{"formula": "3R-MoSe2", "sg": "R3m", "case": "Ta dopant on a Mo site", "xc": "the study of a defect (r2SCAN+rVV10, against HSE06's band edges)", "mid-gap defect formation energy in the most favourable chemical-potential limit [eV]": -0.35, "defect formation energy E_f (most stable site, EF at mid-gap, growth conditions favoring the defect) [eV]": -0.35}
{"formula": "Cu3In2GaSe6", "sg": "C2", "case": "Mo dopant on a Cu site", "xc": "the study of a defect (r2SCAN, against HSE06's band edges)", "mid-gap defect formation energy in the most favourable chemical-potential limit [eV]": 2.85}
{"formula": "Ca5Ga6O14", "sg": "Cmc2_1", "case": "Fe interstitial", "xc": "the study of a defect (r2SCAN, against HSE06's band edges)", "mid-gap defect formation energy in the most favourable chemical-potential limit [eV]": 1.18, "interstitial E_f at EF = Eg/2 (elemental chemical potential) [eV]": 1.18}
{"formula": "Mg8ZnN6", "sg": "P6_3/mcm", "case": "Na dopant on a Zn site", "xc": "the study of a defect (r2SCAN, against HSE06's band edges)", "mid-gap defect formation energy in the most favourable chemical-potential limit [eV]": 3.78}